{"compound": "atomic O on the Mo/Si-terminated tetragonal MoSi2(110) surface", "system": "O coverage 9.3 atoms/nm² (5 per cell), most weakly bound adatom at its most stable site, the rest staying adsorbed", "method": "rev-vdW-DF2", "perpendicular height of oxygen measured from the outermost atoms of the clean surface [Å]": 0.94, "distance from the oxygen atom to its nearest silicon neighbor [Å]": 1.72, "distance from the oxygen atom to its nearest molybdenum neighbor [Å]": 2.08, "nearest-neighbor O–O distance between this atom and the rest of the layer [Å]": 2.54, "Bader effective charge of O [e]": -1.50}
{"compound": "interstitial O in the Cu(100) subsurface", "system": "least strongly bound atom of the O adlayer (5.1 nm⁻², 3 per cell), lowest-energy site at a depth of 2.15 to 4.3 Å, other adatoms remaining on the surface", "method": "rev-vdW-DF2", "perpendicular height of oxygen measured from the outermost atoms of the clean surface [Å]": -3.42, "distance from the oxygen atom to its nearest copper neighbor [Å]": 1.97, "nearest-neighbor O–O distance between this atom and the rest of the layer [Å]": 5.12, "Bader effective charge of O [e]": -1.08}